1. RhTi₃C₂ (P6₃/mmc): DFT-r2SCAN mean Bader basin volume V_Bader of Ti 8.5 Å^3, mean Bader basin volume V_Bader of Rh 20.7 Å^3, mean Bader basin volume V_Bader of C 12.5 Å^3
2. Ag₃AsSe₄ (P-43m): r²SCAN+rVV10 per-atom electron population of the occupied Ag(4d) states 9.8, occupied Ag 4d band center relative to the Fermi level -3.69 eV, per-atom electron population of the occupied As(4s) states 1.6, occupied As 4s band center relative to the Fermi level -12.59 eV, per-atom electron population of the occupied As(4p) states 2.8, per-atom electron population of the occupied Se(4p) states 4.6